First-principles data

triclinic C₁₃H₆F₅NO₂ (#2) by r2SCAN+rVV10 shifted to the HSE06 gap -> principal refractive index at 589 nm (axis inclined 49° to c) 1.46, refractive index at 589 nm for light polarized at 33° to a 1.98, 589 nm refractive index along an indicatrix axis inclined at 41° to b 2.19